Simulation summary

compound; system; functional; remark; result
clean monoclinic HfO2(-111) surface; "gain peak (mostly the rock of CH3 bonded to N; the higher in wavenumber of 2 such) in the infrared difference spectrum (after less before, reacting groups only, field normal to the surface, 20 cm-1 line width) of the step SiMe3(NMe2) → SiMe3* + NMe2*, simulation cell of 1.3 nm²"; r2SCAN+rVV10; "such values missed their lab check in r2SCAN+rVV10; the product may have lower forms"; harmonic wavenumber 1205 cm-1
pristine Ta(110) slab; "band of the C-C stretch of CH bonded to two C and Ru (the lower in wavenumber of 2 such; one mode per cell) at the reacting site after the step RuCp2 → Ru(C5H5)* + C5H5*, simulation cell of 1.2 nm²"; r2SCAN+rVV10; "such values missed their lab check in r2SCAN+rVV10; the product may have lower forms"; "harmonic wavenumber 1131 cm-1; harmonic wavenumber with D in place of H 1074 cm-1"
amorphous SiO2 surface carrying 4.1 × 10¹⁴ OH/cm²; "band of the N-C stretch of CH3 bonded to N (mixed with the C-C stretch of CH3 bonded to C; one mode per cell) at the reacting site after the step (O)2Hf(NEtMe)2* + H2O → (O)2Hf(NEtMe)(OH)* + HNEtMe (earlier: Hf(NEtMe)4 binds at O-H and loses NEtMe as HNEtMe, then the grafted group loses NEtMe as HNEtMe to another O-H), simulation cell of 1.5 nm²"; r2SCAN+rVV10; "such values missed their lab check in r2SCAN+rVV10; one small patch, and a learned potential made the glass; the product may have lower forms"; harmonic wavenumber 1000 cm-1
amorphous InGaZnO4 surface carrying 6.9 × 10¹⁴ OH/cm²; "band of the torsion of CH3 bonded to C (mixed with the skeletal bend at N bonded to two C and Si; one mode per cell) at the reacting site before the step O-H* + O-SiH2(NEt2)* → (O)2SiH2* + HNEt2 (earlier: SiH2(NEt2)2 binds at O-H and loses NEt2 as HNEt2), simulation cell of 1.2 nm²"; GGA-PBEsol; "such values missed their lab check in r2SCAN+rVV10; one small patch, and a learned potential made the glass"; harmonic wavenumber 312 cm-1
(0001)-oriented β-Si3N4 with 6.0 NH2 and 6.0 NH surface species per nm²; band of the rock of NH2 bonded to Si (one mode per cell) at the reacting site after the step N-HfCl2(NH2)* + NH3 → N-HfCl(NH2)2* + HCl (earlier: HfCl4 binds at N-H and loses Cl as HCl, then NH3 replaces the grafted group's Cl with NH2, releasing HCl), simulation cell of 1.5 nm²; rev-vdW-DF2; "such values missed their lab check in r2SCAN+rVV10; the product may have lower forms; less sure, as it couples to atoms that were held"; harmonic wavenumber 898 cm-1
(10-10) surface of AlN with one NH2 group bonded to each outermost aluminum and one hydrogen atom to each outermost nitrogen; band of the Al-N stretch of NH2 bonded to Al (one mode per cell), simulation cell of 0.9 nm²; rev-vdW-DF2; -; harmonic wavenumber 746 cm-1
pristine Ru(0001) slab; band of the rock of CH2 bonded to C and three Ru (one mode per cell) at the reacting site after the step ZnEt2 → ZnEt* + Et*, simulation cell of 1.0 nm²; GGA-PBEsol; "such values missed their lab check in r2SCAN+rVV10; the product may have lower forms"; harmonic wavenumber 585 cm-1
bare Mo(110); "band of the antisymmetric Mo-C stretch of C bonded to Co, three Mo and O (the higher in wavenumber of 2 such; one mode per cell) at the reacting site after the step CoCp(CO)2 → Co(C5H5)(CO)* + CO*, 1.1 nm² cell"; GGA-PBEsol; "such values missed their lab check in r2SCAN+rVV10; the product may have lower forms"; harmonic wavenumber 475 cm-1